DFT results

hexagonal Cu2Si (P-62m), (11-21) slab / DFT (r2SCAN) / r²SCAN adsorption energy of H -0.18 eV / adsorption energy of CH3 calculated with the r²SCAN functional 0.11 eV / r²SCAN adsorption energy difference ΔE_H − ΔE_CH3 -0.29 eV
orthorhombic Ti2FeRu3Rh2B2 (Pbam), (110) slab, slab: large / DFT (r2SCAN) / r²SCAN adsorption energy of H -0.957 eV
LaPd2Al2 (P4/nmm), (001) surface / DFT (r2SCAN) / r²SCAN adsorption energy of H -0.63 eV
LaIrO4 (P21/c), (100) surface / DFT (r2SCAN) / r²SCAN adsorption energy of H -1.63 eV
Hf2N (P42/mnm), (111) surface / DFT (r2SCAN) / r²SCAN adsorption energy of H -1.36 eV
Pt3In2 (P63/mmc), (0001) surface / DFT (r2SCAN) / r²SCAN adsorption energy of H -0.59 eV / r²SCAN adsorption energy of S -0.78 eV / r2SCAN adsorption energy of H relative to that of S 0.19 eV
orthorhombic Nb5B6 (Cmmm), (131) slab / DFT (r2SCAN) / r²SCAN adsorption energy of H -0.66 eV
orthorhombic Cu4TeSe5 (Pmmn), (201) slab / DFT (r2SCAN) / r²SCAN adsorption energy of H -0.12 eV / adsorption energy of CO calculated with the r²SCAN functional -0.58 eV / r²SCAN adsorption energy difference ΔE_H − ΔE_CO 0.46 eV
tetragonal AgCu2PTe4 (I-42m), (102) slab / DFT (r2SCAN) / r²SCAN adsorption energy of H -0.39 eV / r²SCAN adsorption energy of Cl -0.38 eV / r2SCAN adsorption energy of H relative to that of Cl -0.01 eV
monoclinic Ta6C5 (C2/m), (11-2) slab / DFT (r2SCAN) / r²SCAN adsorption energy of H -0.425 eV
Zr2PS2 (R-3m), (0001) surface / DFT (r2SCAN) / r²SCAN adsorption energy of H 0.65 eV
tetragonal ZrHg (P4/mmm), (101) slab / DFT (r2SCAN) / r²SCAN adsorption energy of H -0.82 eV
rhombohedral Y2CoNi5 (R3m), (0001) slab / DFT (r2SCAN) / r²SCAN adsorption energy of H -0.77 eV / r²SCAN adsorption energy of O -2.22 eV / r2SCAN adsorption energy of H relative to that of O 1.45 eV
tetragonal Mn5GeB2 (I4/mcm), (001) slab / DFT (r2SCAN) / r²SCAN adsorption energy of H -0.49 eV / r²SCAN adsorption energy of N -1.55 eV / r2SCAN adsorption energy of H relative to that of N 1.06 eV
BiCo2O6 (P-31m), (11-22) surface / DFT (r2SCAN) / r²SCAN adsorption energy of H -2.19 eV / adsorption energy of CH3 calculated with the r²SCAN functional -0.96 eV / r²SCAN adsorption energy difference ΔE_H − ΔE_CH3 -1.23 eV
Ti2InN (P63/mmc), (10-10) surface / DFT (r2SCAN) / r²SCAN adsorption energy of H -0.551 eV
tetragonal Co4Ir (I4/m), (121) slab / DFT (r2SCAN) / r²SCAN adsorption energy of H -0.587 eV / adsorption energy of CO calculated with the r²SCAN functional -2.14 eV / r²SCAN adsorption energy difference ΔE_H − ΔE_CO 1.56 eV
hexagonal Ta3S4 (P6_3/m), (10-10) slab / DFT (r2SCAN) / r²SCAN adsorption energy of H -1.32 eV
tetragonal Sr4LaSe5 (I4/mmm), (110) slab, slab: large / DFT (r2SCAN) / r²SCAN adsorption energy of H -0.011 eV
Sr2Pd2Pt2P3 (I-4m2), (114) surface, slab: large / DFT (r2SCAN) / r²SCAN adsorption energy of H -0.29 eV / r²SCAN adsorption energy of S -0.884 eV / r2SCAN adsorption energy of H relative to that of S 0.59 eV
orthorhombic Sr2Cu3O5 (Cmmm), (010) slab, slab: large / DFT (r2SCAN) / r²SCAN adsorption energy of H -1.86 eV / adsorption energy of CH3 calculated with the r²SCAN functional -0.46 eV / r²SCAN adsorption energy difference ΔE_H − ΔE_CH3 -1.40 eV
trigonal Ta2N (P-31m), (11-21) slab / DFT (r2SCAN) / r²SCAN adsorption energy of H -1.30 eV
orthorhombic Mo9Se11 (Cmcm), (010) slab, slab: large / DFT (r2SCAN) / r²SCAN adsorption energy of H 0.05 eV / r²SCAN adsorption energy of S 0.05 eV / r2SCAN adsorption energy of H relative to that of S 0.00 eV
LuTiGe (P4/nmm), (001) surface / DFT (r2SCAN) / r²SCAN adsorption energy of H -0.38 eV / r²SCAN adsorption energy of S -2.66 eV / r2SCAN adsorption energy of H relative to that of S 2.28 eV
monoclinic Ti4CO5 (C2/m), (100) slab, slab: large / DFT (r2SCAN) / r²SCAN adsorption energy of H 0.055 eV
cubic TaZn3 (Pm-3m), (111) slab / DFT (r2SCAN) / r²SCAN adsorption energy of H -0.69 eV / adsorption energy of OH calculated with the r²SCAN functional -1.628 eV / r²SCAN adsorption energy difference ΔE_H − ΔE_OH 0.94 eV
CuCr2Se4 (Fd-3m), (100) surface / DFT (r2SCAN) / r²SCAN adsorption energy of H -0.29 eV / r²SCAN adsorption energy of Cl -0.08 eV / r2SCAN adsorption energy of H relative to that of Cl -0.20 eV
orthorhombic Mo5HgB4 (Pmmm), (001) slab, slab: large / DFT (r2SCAN) / r²SCAN adsorption energy of H -0.72 eV / adsorption energy of OH calculated with the r²SCAN functional -1.32 eV / r²SCAN adsorption energy difference ΔE_H − ΔE_OH 0.60 eV
tetragonal Ta4Os (I4/m) / DFT (r2SCAN) / r²SCAN adsorption energy of H -1.19 eV
Ta4C3N (Pm-3m), (100) surface / DFT (r2SCAN) / r²SCAN adsorption energy of H -0.35 eV / r²SCAN adsorption energy of N -0.32 eV / r2SCAN adsorption energy of H relative to that of N -0.02 eV
Zr6RhTe2 (P-62m), (0001) surface, slab: large / DFT (r2SCAN) / r²SCAN adsorption energy of H -0.96 eV
orthorhombic FeCo2Ge2 (Pmma), (001) slab / DFT (r2SCAN) / r²SCAN adsorption energy of H -0.79 eV / r²SCAN adsorption energy of N 0.21 eV / r2SCAN adsorption energy of H relative to that of N -1.01 eV